Simulation summary

monoclinic Sc5Ni (C2/m) by SCAN (remark: doubtful: it includes the strain energy of another functional's geometry) -> E_f -0.1 eV per atom
monoclinic HfPtTe4 (C2/m) by PET-OMAD-S (machine-learned potential) (remark: doubtful: it includes the strain energy of another functional's geometry) -> E_f -0.5 eV per atom
tetragonal W5P4 (I4/m) by PET-OMAD-S (machine-learned potential) -> E_f -0.4 eV per atom
tetragonal Ca2IrO4 (I4/mmm) by r²SCAN -> E_f -2.1 eV per atom
AgCd2AlSe4 (I-42m) by r²SCAN -> E_f -0.7 eV per atom
tetragonal Ti2FeRuCo2Al2 (P-4m2) by MS-B86bl -> E_f -0.7 eV per atom
TlGaCl6 (C2) by GGA-PBEsol (remark: doubtful: it includes the strain energy of another functional's geometry) -> E_f -1.0 eV per atom
orthorhombic Hf2ZrFe4Ge4 (Immm) by MACE-MPA-0 (machine-learned potential) -> E_f -0.5 eV per atom
orthorhombic Mg6ZnAl (Amm2) by MACE-MPA-0 (machine-learned potential) -> E_f 0.0 eV per atom
tetragonal Ta3W2 (I4/mmm) by HSE06 -> E_f -0.1 eV per atom
orthorhombic GdAuOS (Cmme) by mBEEF (remark: doubtful: it includes the strain energy of another functional's geometry) -> E_f -2.1 eV per atom
monoclinic MgBi2O6 (C2/m) by MACE-MPA-0 (machine-learned potential) -> E_f -1.3 eV per atom
trigonal TePCl (P3m1) by LDA -> E_f -0.3 eV per atom
tetragonal YCo2As2 (I4/mmm) by r²SCAN -> E_f -0.7 eV per atom
orthorhombic TaNb2VN4 (Pmm2) by LAK -> E_f -1.2 eV per atom
Zr2Ir2Zn (P4/mbm) by MACE-MPA-0 (machine-learned potential) -> E_f -0.6 eV per atom